Calculated properties

Sc4CoNi3 in P4/mmm, (110) surface, 11.0 Å film / DFT-r2SCAN (remark: doubtful) / work function Φ: 3.73 eV
Hf4AuS8 in F-43m, no. 216, (001) face, 15.6 Å film / DFT-HSE06 / work function Φ: 4.34 eV
TiV2Se6, Bi substituting for V in a sheet, 1 in 6 / HISS (remark: doubtful: this k-mesh is coarse for a metal) / work function Φ: 5.83 eV
K2Pd2CoS4 in Fmmm, (110) surface, 7.9 Å film / DFT-r2SCAN / work function Φ: 4.53 eV
Ta2RuN3 in P-62m, no. 189, (10-10) face, 17.7 Å film / DFT-PBEsol / work function Φ: 4.74 eV
Ti3Ir2Pt, (101) film, about 11 Å thick ({301} on the underlying tetragonal axes), with Ni for the outermost Ir / DFT-HSE06 / work function Φ: 4.40 eV
Ti2TaBi, (110) film, about 12 Å thick / SOGGA / work function Φ: 4.17 eV
ordered Zr0.8Ti0.2C in I4/mmm, no. 139, (110) face, 4.6 Å film / DFT-PBEsol / work function Φ: 3.20 eV
NbW in Fd-3m, (111) surface, 18.5 Å film / PBEsol+SOC / work function Φ: 3.71 eV
EuPd3, (111) film, about 7 Å thick / DFT-PBEsol / work function Φ: 3.86 eV
La3GeS2 in Immm, no. 71, (001) face, 12.5 Å film / rMS-RPBEl / work function Φ: 1.89 eV
ordered W1.5Mo0.5Cr in P4/mmm, no. 123, (110) face, 6.5 Å film / r²SCAN+rVV10 / work function Φ: 4.96 eV